Task: estimate the r2SCAN+D3(BJ) result for KInBr3 in R3.
Answer: electron effective mass 0.53 m_e

Q: What does DFT-HSE06 give for MoTiSnS6 in #156 (remark: doubtful: it includes the strain energy of another functional's geometry)?
A: The formation energy is -0.75 eV/atom.